First-principles data

Formula & Symmetry & Method & Remark & Formation energy [eV per atom] \\
\hline
GaInTi$_6$N$_2$ & P4/mmm, #123 & WC & doubtful: it includes the strain energy of another functional's geometry & -1.14 \\